Calculated properties

Formula	Symmetry	Case	Method	Remark	Result
(1 0 0) Zr₂TiN surface	Immm, no. 71	8.2 Å thick layer	r²SCAN	-	electronic density of states near the Fermi level (within about 0.2 eV) 0.928 states/eV per atom
barium disilicide	C2/m, no. 12	-	HSE	doubtful: the average over energy may be far from the value at the Fermi level itself, and can even change the other way	electronic density of states near the Fermi level (within about 0.4 eV) 0.303 states/eV per atom
(1 0 1) Ti₂Ru₃Al surface	P4/mmm, no. 123	8.6 Å thick layer	N12	-	workfunction 3.28 eV
(0 1 0) CsZnAs surface	C2/m, no. 12	8.3 Å thick layer	HSE12s	-	calculated lowest direct bandgap 1.400 eV
MgMn₂Cl₆	C2/m, no. 12	two-dimensional structure, 1-layer-thick film	r2SCAN+rVV10	not the ground state	ΔHf -1.82 eV atom⁻¹
Ca₄Pt₃	R-3m, no. 166	-	HSE	-	electronic density of states near the Fermi level (within about 0.4 eV) 0.293 states/eV per atom
BaAlSiF	P4/nmm	(100) surface, 4.2 Å film	r²SCAN	-	mean nearest-neighbour distance 2.490 angstrom; slab thickness between the outermost nuclei 2.486 angstrom; smallest interatomic separation 2.467 angstrom
Hf2Mo3Si4	P21/c	(010) surface, 10.0 Å film	r2SCAN+SOC	-	electronic density of states near the Fermi level (within about 0.2 eV) 0.486 states/eV per atom
(1 0 0) ErMn₂Ge₂ surface	I4/mmm, no. 139	3.9 Å thick layer	GGA-PBEsol	-	electronic density of states near the Fermi level (within about 0.2 eV) 1.811 states/eV per atom; spin polarisation of the electronic states near the Fermi level -71.71 %; largest atomic spin magnetic moment 2.798 Bohr magnetons
Ag₂CrO₂	P-3m1, no. 164	-	GGA-PBEsol	-	total magnetic moment per atom 0.54 μB/atom
HfPt4S2Se8	-	sheet	r²SCAN	-	valence band maximum below the vacuum level 5.61 eV
Cs2SrZn2S4	C2/m	-	PET-OMat-S (machine-learned potential)	-	lowest q = 0 optical phonon frequency ν_opt (minus sign if imaginary) 39.46 1/cm